Computed values

Q: What does rev-vdW-DF2 give for the band of the umbrella of CH3 bonded to C (mixed with the wag of CH2 bonded to C and O; 3 modes per cell) at the reacting site after the step O-H* + Hf(OEt)4 → O-Hf(OEt)3* + EtOH on alpha-cristobalite SiO$_2$ (101) surface carrying 4.9 × 10¹⁴ single silanols/cm² (1.6 nm² supercell) (remark: not checked against measurements; the product may have lower forms)?
A: The IR intensity per cell with the field normal to the surface is 1.1 km/mol.

Q: What does rev-vdW-DF2 give for the band of the Ge-Cl stretch of Cl bonded to Ge (9 modes per cell) on Ge(111), with one Cl on each top Ge atom (1.2 nm² cell) (remark: not checked against measurements)?
A: The IR intensity per cell with the field normal to the surface is 45 km/mol.

Q: What does rev-vdW-DF2 give for the band of the W-C stretch of C bonded to O and W (2 modes per cell) at the reacting site after the step W(CO)6 → W(CO)5* + CO* on bare Ru(0001) (1.0 nm² cell) (remark: not checked against measurements; the product may have lower forms)?
A: The IR intensity per cell with the field normal to the surface is 4.9 km/mol.

Q: What does rev-vdW-DF2 give for the band of the O-H stretch of hydrogen-bonded OH bonded to two Hf (the lower in wavenumber of 2 such; one mode per cell) at the reacting site before the step O-H* + O-MoO2Cl* → (O)2MoO2* + HCl (earlier: MoO2Cl2 binds at O-H and loses Cl as HCl) on hydroxylated ($\bar{1}$11)-oriented monoclinic HfO$_2$ surface with 2.3 × 10¹⁴ terminal and 2.3 × 10¹⁴ bridging OH per cm² (1.3 nm² supercell) (remark: not checked against measurements; other bonds also changed, which the equation doesn't show)?
A: The IR intensity per cell with the field normal to the surface is 21 km/mol.

Task: estimate the r2SCAN+rVV10 result for the band of the Ge-H stretch of GeH bonded to Ge and two Si (one mode per cell) at the reacting site after the step SiH3CH3(g) → SiH2CH3* + H* (at two bonded surface atoms (bare Ge and bare Ge)) on otherwise H-passivated (110) surface of Si (1.3 nm² supercell) (remark: not checked against measurements; the product may have lower forms).
Answer: IR intensity per cell with the field normal to the surface 14 km/mol

Task: estimate the HSE06-D3(BJ) result for the band of the rock of CH3 bonded to Si (mixed with the antisymmetric Si-C stretch of CH3 bonded to Si; the 2nd highest in wavenumber of 3 such; 2 modes per cell) at the reacting site after the step N-H* + SiMe3(NMe2) → N-SiMe3* + HNMe2 on β-Si$_3$N$_4$(10$\bar{1}$0) with 4.5 NH$_2$/nm² and 4.5 NH/nm² (1.3 nm² supercell) (remark: not checked against measurements; the product may have lower forms).
Answer: IR intensity per cell with the field normal to the surface 7.0 km/mol